| Formula | System | Functional | Remark | Result |
|---|---|---|---|---|
| largely disordered Ca3Pd on amorphous HfO2 with 2 O/nm² between them | - | r²SCAN | a learned potential made the glass; this method failed its lab check | eWF 3.259 eV |
| Al2SiO5(101)/Re(0001) interface | - | r2SCAN+rVV10 | this method failed a lab check: a work of adhesion's change between two substrates | ideal work of separation 1.05 J m⁻²; effective work of adhesion min(W_sep, 2γ_metal) 1.05 J m⁻²; contact angle 132 ° |
| P4/mmm TiAlN2(001) [rock salt (100)] contact to Pnma SrZrO3(010) | - | r2SCAN+rVV10 with HSE06 band edges | this method failed a lab check: a barrier's change between two metals on one substrate | n-type SBH 1.27 eV; p-type SBH 4.04 eV |
| I-42d CuGaSe2(110) on Fd-3m Si(110) | - | r2SCAN+rVV10 | - | work of separation W_sep 2.05 J m⁻²; minimum distance across the interface 2.23 Å; dipole at the interface -0.28 eV |
| Fm-3m Al(100) on Pnna GeAsSe(001) | - | r2SCAN+rVV10 with HSE06 band edges | this method failed a lab check: a barrier's change between two metals on one substrate | n-type SBH 1.10 eV; p-type SBH 1.18 eV |
| F as an interstitial at the interface of In0.25Ga0.75As on GaAs(001) | 1.56×10¹⁴ per cm² | HSE | - | energy of an interstitial in bulk GaAs relative to the main interface site 0.19 eV; energy at an interstitial site in the interface with respect to the main interfacial site 0.00 eV; energy of an interstitial in bulk In0.25Ga0.75As relative to the main interface site 0.00 eV |
| F-43m CuBr(100) deposited on P-4m2 AlInP2(001) [zincblende (100)], fit 4 | - | r2SCAN+rVV10 | this method missed its lab check | barrier height for holes going from CuBr to AlInP2 0.89 eV; barrier height for electrons going from AlInP2 to CuBr -0.05 eV |
| Fm-3m ZrC(100) covered by P-6m2 LiPd(0001) | - | r2SCAN+rVV10 | - | ideal work of separation 2.22 J m⁻²; minimum interfacial distance 2.10 Å; contact potential difference Φ(LiPd) − Φ(ZrC) 1.15 eV |
| ScSi on Si(110), with segregated Zn | - | r²SCAN | - | interface energy E_int 0.93 J m⁻² |
| Pd(111) on ZrO2(111) (baddeleyite structure) | - | r2SCAN+rVV10 | this method failed a lab check: a work of adhesion's change between two substrates | ideal work of separation 1.28 J m⁻²; effective work of adhesion min(W_sep, 2γ_metal) 1.28 J m⁻²; contact angle 109 ° |
| P4/nmm NaMgAs(001) covered by F-43m TiPtGe(100) | - | r2SCAN+rVV10 | - | ideal work of separation 1.09 J m⁻²; minimum interfacial distance 2.66 Å; interfacial dipole energy 3.12 eV |
| Fm-3m Cs2SnCl6(111) covered by Pbcn W2C(101) | - | r2SCAN+rVV10 | - | minimum interfacial distance 2.47 Å; interfacial dipole energy 0.48 eV |
| Pnma PtSi(011) contact to I4/mcm TlInSe2(110) | - | r2SCAN+rVV10 with HSE06 band edges | this method failed a lab check: a barrier's change between two metals on one substrate | p-type SBH 1.00 eV |
| F-43m GaP(110) covered by I4/mcm Hf2Ge(101) | - | r2SCAN+rVV10 | this method failed a lab check: work of separation | ideal work of separation 1.94 J m⁻² |
| Ag(111) on Al-ended Nb2AlC(0001) (211 MAX structure) | - | r2SCAN+rVV10 | - | ideal work of separation 2.60 J m⁻²; effective work of adhesion min(W_sep, 2γ_metal) 2.48 J m⁻²; contact angle 0 °; interlayer distance at the interface 2.28 Å |
| F-43m BP(110) on R-3m CaCN2(01-12) | - | r2SCAN+rVV10 with HSE06 band edges | - | barrier height for holes going from BP to CaCN2 2.55 eV; barrier height for electrons going from CaCN2 to BP -0.36 eV |
| 1L-ZrS3 on a Ru(0001) electrode | - | r2SCAN+rVV10 with HSE06 band edges | the sheet didn't stay whole; this method failed a lab check: a barrier's change between two contacts, against spectra | n-type SBH 0.302 eV; p-type SBH 1.722 eV |
| Zn0.125Mg0.875Se/ZnSe0.1875Te0.8125 grown on InP(001) | - | HSE06+SOC | - | barrier height for electrons going from Zn0.125Mg0.875Se to ZnSe0.1875Te0.8125 0.255 eV; barrier height for holes going from Zn0.125Mg0.875Se to ZnSe0.1875Te0.8125 -1.665 eV; calculated band gap of Zn0.125Mg0.875Se 3.296 eV; calculated band gap of ZnSe0.1875Te0.8125 1.887 eV |
| Al0.8Dy0.2O1.5 gate dielectric on Ge | - | r2SCAN with hybrid band edges | a learned potential made the glass; this method failed its lab check; 4f levels left out | conduction band offset (Al0.8Dy0.2O1.5 minus Ge) 2.745 eV; valence band offset (barrier for holes from Ge into Al0.8Dy0.2O1.5) 3.46 eV |
| Fm-3m CaF2(111) covered by P4_2/mmc PtS(101) | - | r2SCAN+rVV10 | - | ideal work of separation 0.60 J m⁻²; minimum interfacial distance 2.07 Å; interfacial dipole energy 0.98 eV |
| P-6m2 MoP(10-11) contact to P2_12_12_1 Ag2GeO3(011) | - | r2SCAN+rVV10 with HSE06 band edges | this method failed a lab check: a barrier's change between two metals on one substrate | n-type SBH -0.23 eV; p-type SBH 1.47 eV |
| ScPd3 deposited on Si(110) | - | r²SCAN | - | interface energy E_int -0.05 J m⁻² |
| Ru2B3 deposited on CdZnTe2(110) | - | r²SCAN | - | interface energy E_int 1.17 J m⁻² |
| solid solution of silicon in nickel at a temperature of 750 K | - | r²SCAN | - | GB segregation free energy -0.335 eV; segregation energy at the most favorable site -0.420 eV; solute misfit volume -0.400 Å³ |
| ErSb on GaAs(001) | - | r²SCAN | - | interface energy E_int 0.45 J m⁻² |
| WGe2 deposited on GaP(001) | - | r2SCAN with HSE06 band edges | this method failed a lab check: a barrier's change between two contacts on one III–V crystal; this method failed a lab check: a barrier's change between two nitrides or other such compounds on Si or Ge | n-type SBH 0.88 eV; p-type SBH 1.36 eV |
| P-1 In4Sn3O12(001) covered by P6_3/mmc C(0001) | - | r2SCAN+rVV10 | this method failed a lab check: work of separation | ideal work of separation 0.36 J m⁻² |
| Si/Si0.53125Ge0.46875 on Si(001) | - | HSE06+SOC | - | barrier height for electrons going from Si to Si0.53125Ge0.46875 0.165 eV; barrier height for holes going from Si to Si0.53125Ge0.46875 -0.489 eV; calculated band gap of Si 1.123 eV; calculated band gap of Si0.53125Ge0.46875 0.799 eV |
| Pm-3m SrZrO3(100) covered by R-3m Bi2Se3(0001) | - | r2SCAN+rVV10 | - | ideal work of separation 0.41 J m⁻²; minimum interfacial distance 3.01 Å; interfacial dipole energy 0.12 eV |
| P4_2/mcm AgTaF6(001) deposited on Fm-3m Xe(100) | - | r2SCAN+rVV10 with HSE06 band edges | - | barrier height for holes going from AgTaF6 to Xe 0.89 eV; barrier height for electrons going from Xe to AgTaF6 -0.89 eV |
| P63/mmc Tc(0001) on Pnma SnSe(100) | - | r2SCAN+rVV10 with HSE06 band edges | this method failed a lab check: a barrier's change between two metals on one substrate | n-type SBH 0.70 eV; p-type SBH 0.28 eV |
| Al3Re gate on SiO2 | - | r²SCAN | a learned potential made the glass | eWF 3.893 eV; Φm,vac (separated metal slab) 4.113 eV; W_sep (unrelaxed) 0.960 J m⁻² |